DFT results

Calculations on AgHgSbS3 (Cmc21) with DFT (r2SCAN) yield a crystallographic density Dx of 5.84 g/cm³, a signed distance to the hull of all other phases (positive above) of 68 meV per atom and an E_coh of 2.64 eV atom⁻¹. With r2SCAN+D4, we obtain for ScNbI6 (P2/m) an average volume per atom of 37.5 Å³/atom.